Computed values

BaAlGaB2O7 (R3) / HSE06 (remark: doubtful: it includes the strain energy of another functional's geometry) / energy of mixing ΔE_mix (reference states: BaGa2B2O7 and BaAl2B2O7, both in space group R32): -1.820 meV per atom